Simulation summary

InGaZnO4 quenched into the amorphous state at 3 K ps⁻¹, Ga atom (bonded to 4 O at 1.84 to 1.87 Å), defect-free, melt-quenched sample 3
functional: r2SCAN
remark: such values missed their lab check; a learned potential made the glass; the sign means little, as η is near 1
⁷¹Ga quadrupole coupling constant (C_Q): -14.6 MHz
asymmetry parameter of the nuclear quadrupole interaction: 0.90